Computed values

Within TASK, Ba2CN2Br2 (010) (C2/m, #12) (4.6 Å film) (remark: doubtful: the result may have an error that comes from the set-up or the analysis) is found to have a theoretical Eg of 5.0 eV.